First-principles data

r²SCAN gives TaIBr$_{4}$ in #2 a theoretical E$_{g}$ of 1.92 eV.